Mg2TeCl2 (space group R-3m), point defect Sb(Te), sublattice concentration 1/7
functional: LDA
remark: doubtful: the moment doesn't fit the electron count, so bands are partly filled on this k-mesh
net spin magnetic moment per cell: 0.546 μB
largest single-site spin moment (m_max): 0.160 μB

delafossite ScCuO2 (space group R-3m), Ag substituting for Sc, 14.3% Ag
functional: PBEsol+SOC
net spin magnetic moment per cell: 1.972 μB
largest single-site spin moment (m_max): 0.428 μB
largest single-atom μ_orb (magnitude): 0.069 μB

SrZnC2N4 (space group P2_1/m), point defect O(N) (site 2 of 3), sublattice concentration 1/16
functional: Hartree-Fock
net spin magnetic moment per cell: 1 μB
largest single-site spin moment (m_max): 0.261 μB

Mg2CdHgTe4 (space group Amm2), point defect Bi(Te) (next to 1 Cd, 1 Hg and 2 Mg), sublattice concentration 1/16
functional: LDA
remark: doubtful
net spin magnetic moment per cell: 0.000 μB
largest single-site spin moment (m_max): 0.000 μB

NaSnGaF6 (space group P312), neutral point defect Cu(i), 27-atom supercell
functional: TASK
net spin magnetic moment per cell: 0.999 μB
largest single-site spin moment (m_max): 0.438 μB

Ga2Al5N7 (space group Imm2), point defect C(N) (site 2 of 4), C doping level: 2.86%
functional: LDA
net spin magnetic moment per cell: 0.999 μB
largest single-site spin moment (m_max): 0.275 μB

LiLa2FeO6 (space group R-3), point defect W(Fe), sublattice concentration 1/4
functional: EV93
remark: not the ground state
net spin magnetic moment per cell: 7.991 μB
largest single-site spin moment (m_max): 2.190 μB

In2Ga2Al3P7 (space group R3m), neutral point defect v(In) (site 1 of 2), 42-atom supercell
functional: LDA
remark: doubtful: the moment doesn't fit the electron count, so bands are partly filled on this k-mesh
net spin magnetic moment per cell: 1.133 μB
largest single-site spin moment (m_max): 0.629 μB